CoAl (space group R-3m), -2% biaxial strain in the (0001) plane
functional: LAK
density of states within about 0.2 eV of the Fermi level: 0.492 states/eV per atom
mean Fermi velocity: 4.869 10⁵ m/s
spin polarisation near the Fermi level: -39.74 %
largest spin moment on one atom: 1.523 μB